First-principles data

| Compound | Space group | System | Theory | Result |
|---|---|---|---|---|
| TaNb5C6 | P-62m | - | DFT (r2SCAN) | mean atomic volume 11.2 Å3/atom |
| C15 HfFe2 | Fd-3m | - | MACE-MPA-0 (machine-learned potential) | formation energy -0.35 eV/atom |
| W3Re | P42/mmc | - | MACE-MPA-0 (machine-learned potential) | arithmetic mean of the Voigt and Reuss shear moduli 95.97 GPa; VRH Young's modulus 262.3 GPa; c11 487.6 GPa; c12 202.8 GPa; c13 246.4 GPa; c33 610.9 GPa |
| TaNbAsP | Imm2 | 1 + 1 superlattice | SevenNet-0 (machine-learned potential) | mean atomic volume 17.0 Å3/atom |